Computed values

compound; case; method; remark; gallium-71 quadrupolar coupling C_Q [MHz]
amorphous phase of InGaZnO4 (270 K/ps quench); "Ga atom (bonded to 4 O; 3.91 Å from the defect) at an O vacancy (charge 0; the missing O was bonded to 2 In and 1 Ga; nearest metals In at 1.0 Å, In at 2.2 Å, Ga at 2.9 Å, Ga at 3.4 Å and Zn at 3.7 Å)"; HSE06 on r²SCAN geometries; "such values missed their lab check; a learned potential made the glass; the structure isn't a minimum in HSE06"; 24.9